Computed values

Formula	Symmetry	Case	Functional	Remark	Specific surface energy [J/m2]
alpha-VIr	-	(1 0 0) surface plane, film 8.6 angstroms in thickness	r²SCAN+SOC	-	3.41
CrIr2Rh	I-4m2	(1 0 0) surface plane, film 7.5 angstroms in thickness	MACE-MPA-0 (machine-learned potential)	-	2.51
CaPd4In2	P4_2/mnm	(1 0 0) surface plane, film 11.7 angstroms in thickness	r²SCAN	-	1.08
Hf3Ti2In	Cmmm	(010) surface, 13.2 Å film	r²SCAN+SOC	doubtful: it includes the strain energy of another functional's geometry	2.15
MgPt2In	I4/mmm	(1 0 0) surface plane, film 8.3 angstroms in thickness	r²SCAN+rVV10	-	1.53
CoPTe	P21/c	(010) surface, 14.4 Å film	mBEEF	doubtful: it includes the strain energy of another functional's geometry	1.04
K5LiSb2	R-3m	(10-10) surface, 8.6 Å film	r²SCAN+D3(BJ)	-	0.46
CaRu4Sn6	I-42m	(0 0 1) surface plane, film 4.9 angstroms in thickness	PBEsol	-	1.51